formula & case & method & remark & ZPE correction to the forward barrier (H) [eV] & zero-point energy correction to the forward activation energy, with deuterium [eV] & zero-point correction to the reverse barrier with hydrogen [eV] & change in reverse barrier height due to zero-point energy, D case [eV] & ZPE correction to the reaction energy (H) [eV] & change in reaction energy due to zero-point energy, deuterated [eV] \\
\hline
Si(001)/SiO2 system & Si dangling bond (backed by three Si, a centre of the Pb family) near the interface, 0.9 Å into the Si from interface 1, total charge 0, reaction: Si-Cl + H2O → Si-OH + HCl & r2SCAN & one path at one site in one model; the products have a lower arrangement; only H's modes are counted; not checked against measurements & -0.127 & -0.090 & -0.025 & -0.018 & -0.102 & -0.072 \\
O vacancy near the interface of SiO2 on the polar faces of 4H-SiC & 5.6 Å into the amorphous SiO2 from interface 2, the C face, (000-1), of 4H-SiC against SiO2, total charge 0, reaction: Si-Si + a free H atom → Si• + H-Si, or a bridge of H & r2SCAN & one path at one site in one model; only H's modes are counted; not checked against measurements & 0.023 & 0.016 & -0.186 & -0.132 & 0.209 & 0.148 \\